## non-crystalline InGaZnO$_4$ formed by cooling at 3 kelvin per picosecond, Zn atom (neighbours O at 1.85, 1.90 and 2.02 Å; H at 1.66 Å; nearest metal Zn at 2.81 Å; 1.62 Å from the defect) at an O vacancy holding one H (charge -1; as H on metal; the missing O was bonded to 1 In, 1 Ga and 2 Zn; nearest metals Zn at 1.6 Å, Zn at 1.9 Å, Ga at 2.2 Å, In at 2.6 Å and Ga at 3.0 Å)
DFT-r2SCAN results
remark: such values missed their lab check; a learned potential made the glass; metals trap two of the electrons, and in HSE06 such forms are almost never as stable as charge +1
zinc-67 quadrupolar coupling C_Q: -27.3 MHz
asymmetry parameter η of the electric field gradient tensor: 0.28